Computed values

1. Ga2RuY (No. 62): r²SCAN ε′(633 nm) 7.7, imaginary dielectric function ε_2(633 nm) 21
2. Ni3O16P4Sn (No. 6): r²SCAN+U plasma frequency ω_p 0.56 eV, Fermi velocity v_F (rms) 1.44 ×10⁵ m/s, product of electrical resistivity ρ and carrier mean free path λ 238 ×10⁻¹⁶ Ω m², lowest Drude plasma frequency 0.38 eV, highest plasma frequency ω_p in any direction 0.80 eV, resistivity–mean free path product along the best axis 128 ×10⁻¹⁶ Ω m²
3. CaHfIr2Sc (No. 119): r²SCAN imaginary part of the dielectric constant due to interband transitions at 3 eV 11, imaginary part of the dielectric constant due to interband transitions at 5 eV 9.8
4. MgMoZr2 (No. 123): r²SCAN rigidity modulus 27.5 GPa, E-modulus 74.7 GPa, ν 0.36, crystal density 6.08 g/cm³, inverse volume compressibility 77.6 GPa, universal elastic anisotropy (A_U) 1.7
5. CH6Br3CaN3 (No. 62): r²SCAN+rVV10 Br 4p orbital occupancy per atom 5.7, centre of gravity of the occupied Br 4p states with respect to the top of the valence band -0.83 eV
6. CsF6NaTc (No. 163): r²SCAN mean Bader atomic volume of cesium 37.5 Å³, mean Bader atomic volume of sodium 8.4 Å³, mean Bader atomic volume of technetium 10.6 Å³, mean Bader atomic volume of fluorine 17.3 Å³
7. CrMn2V3 (No. 123): r²SCAN E_f -0.2 eV/atom
8. Rh3Ti2Zr (No. 123): r²SCAN imaginary part of the dielectric constant due to interband transitions at 0.5 eV 67, imaginary part of the dielectric constant due to interband transitions at 0.75 eV 58, imaginary part of the dielectric constant due to interband transitions at 1 eV 39, imaginary part of the dielectric constant due to interband transitions at 1.25 eV 36, imaginary part of the dielectric constant due to interband transitions at 1.5 eV 30, imaginary part of the dielectric constant due to interband transitions at 2 eV 19
9. MnRu2Rh9 (P-1): r²SCAN Mn 3d orbital occupancy per atom 5.5, barycentre of the filled part of the Mn 3d band referenced to the Fermi energy -2.91 eV, Ru 4d orbital occupancy per atom 7.1, barycentre of the filled part of the Ru 4d band referenced to the Fermi energy -3.10 eV, Rh 4d orbital occupancy per atom 8.2, barycentre of the filled part of the Rh 4d band referenced to the Fermi energy -3.10 eV
10. La2Ni3Al5 (Ibam): r²SCAN Al 3p orbital occupancy per atom 2.2, barycentre of the filled part of the Al 3p band referenced to the Fermi energy -2.85 eV
11. Ni7Ti5 (No. 164): r²SCAN E_f -0.3 eV/atom
12. GaNb3O9 (No. 26): r²SCAN + SOC VB spin splitting 0.00 meV, SOC-induced conduction-band spin splitting 0.00 meV
13. CsPuCl4 (P21/c): r²SCAN+rVV10 volume 33 Å³/atom
14. Ba3CuRh (No. 11): r²SCAN reflectivity (450 nm) 47 %, reflectivity (550 nm) 51 %, reflectivity (633 nm) 48 %, reflectivity (650 nm) 48 %
15. In2PdRh2Sc5 (No. 127): r²SCAN ħω_p (intraband, unscreened) 2.81 eV, smallest eigenvalue of the unscreened plasma frequency tensor 2.29 eV, lowest plasmon excitation energy 12.09 eV, Q_LSP (−ε′/ε″) at 633 nm 0.03, fraction of incident sunlight absorbed by an opaque specimen 42 %, T_vis of a 10 nm film 26 %
16. Ba2Cu4Ge3Sn (No. 115): r²SCAN E_f -0.3 eV/atom